Calculated properties

InAsSnS (space group R3m) was studied in DFT-PBEsol, where its formation energy equals -0.21 eV/atom.